Task: estimate the r2SCAN result for Ca3 O6 Pt1 [#148] (for T = 300 K).
Answer: percentage ratio of third-order to harmonic forces under classical thermal sampling 15, 4ph percentage of the scattering rate of heat-carrying modes 3 and coherences' conductivity κ_C as a percentage of total lattice thermal conductivity 5

Q: What does r2SCAN give for Mg1 O6 Te1 Zn2 [#15] (for T = 600 K)?
A: The percentage ratio of third-order to harmonic forces under classical thermal sampling is 22, the 4ph percentage of the scattering rate of heat-carrying modes is 9 and the coherences' conductivity κ_C as a percentage of total lattice thermal conductivity is 9.

Task: estimate the r2SCAN result for BaMg2F6 [P4/mmm] (at 300 K).
Answer: percentage ratio of third-order to harmonic forces under classical thermal sampling 17, 4ph percentage of the scattering rate of heat-carrying modes 17 and coherences' conductivity κ_C as a percentage of total lattice thermal conductivity 12

Q: What does r2SCAN give for magnesium orthostannate (Mg2SnO4) [#55] (for T = 300 K)?
A: The percentage ratio of third-order to harmonic forces under classical thermal sampling is 15, the 4ph percentage of the scattering rate of heat-carrying modes is 7 and the coherences' conductivity κ_C as a percentage of total lattice thermal conductivity is 4.

Task: estimate the r2SCAN result for orthorhombic CaHfO3 [Pnma] (at 600 K).
Answer: percentage ratio of third-order to harmonic forces under classical thermal sampling 20, 4ph percentage of the scattering rate of heat-carrying modes 18 and coherences' conductivity κ_C as a percentage of total lattice thermal conductivity 26

Task: estimate the r2SCAN result for TaMnIrAl [F-43m] (at 300 K).
Answer: percentage ratio of third-order to harmonic forces under classical thermal sampling 10, 4ph percentage of the scattering rate of heat-carrying modes 3 and coherences' conductivity κ_C as a percentage of total lattice thermal conductivity 0.00

Task: estimate the r2SCAN result for Mg1 O6 Ru2 [#162] (for T = 300 K).
Answer: percentage ratio of third-order to harmonic forces under classical thermal sampling 17, 4ph percentage of the scattering rate of heat-carrying modes 4 and coherences' conductivity κ_C as a percentage of total lattice thermal conductivity 6

Task: estimate the r2SCAN+rVV10 result for Ca2 Sr1 Te3 [#71] (for T = 600 K).
Answer: percentage ratio of third-order to harmonic forces under classical thermal sampling 28, 4ph percentage of the scattering rate of heat-carrying modes 18 and coherences' conductivity κ_C as a percentage of total lattice thermal conductivity 6

Task: estimate the r2SCAN+rVV10 result for Mg3MnTe4 [Pmn21] (at 300 K).
Answer: percentage ratio of third-order to harmonic forces under classical thermal sampling 23, 4ph percentage of the scattering rate of heat-carrying modes 23 and coherences' conductivity κ_C as a percentage of total lattice thermal conductivity 2

Q: What does r2SCAN give for La1 O6 Sb1 Sn1 [#149] (for T = 600 K)?
A: The percentage ratio of third-order to harmonic forces under classical thermal sampling is 20, the 4ph percentage of the scattering rate of heat-carrying modes is 8 and the coherences' conductivity κ_C as a percentage of total lattice thermal conductivity is 8.

Task: estimate the r2SCAN+rVV10 result for La3AlS6 [Cmc21] (at 300 K).
Answer: percentage ratio of third-order to harmonic forces under classical thermal sampling 18, 4ph percentage of the scattering rate of heat-carrying modes 4 and coherences' conductivity κ_C as a percentage of total lattice thermal conductivity 5

Task: estimate the r2SCAN+U result for Cr1 Mn1 O12 P3 Ti1 [#161] (for T = 600 K).
Answer: percentage ratio of third-order to harmonic forces under classical thermal sampling 18, 4ph percentage of the scattering rate of heat-carrying modes 27 and coherences' conductivity κ_C as a percentage of total lattice thermal conductivity 50

Task: estimate the r2SCAN result for Ca1 Ge1 Mg1 [#62] (for T = 300 K).
Answer: percentage ratio of third-order to harmonic forces under classical thermal sampling 18, 4ph percentage of the scattering rate of heat-carrying modes 6 and coherences' conductivity κ_C as a percentage of total lattice thermal conductivity 4

Task: estimate the r2SCAN+U result for TiNb3O6 [R-3] (at 600 K).
Answer: percentage ratio of third-order to harmonic forces under classical thermal sampling 18, 4ph percentage of the scattering rate of heat-carrying modes 5 and coherences' conductivity κ_C as a percentage of total lattice thermal conductivity 9

Q: What does r2SCAN give for Gd1 O12 Y7 [#24] (for T = 300 K)?
A: The percentage ratio of third-order to harmonic forces under classical thermal sampling is 14, the 4ph percentage of the scattering rate of heat-carrying modes is 2 and the coherences' conductivity κ_C as a percentage of total lattice thermal conductivity is 6.

Q: What does r2SCAN+U give for Mn5CrO8 [C2/m] (at 300 K)?
A: The percentage ratio of third-order to harmonic forces under classical thermal sampling is 16, the 4ph percentage of the scattering rate of heat-carrying modes is 4 and the coherences' conductivity κ_C as a percentage of total lattice thermal conductivity is 3.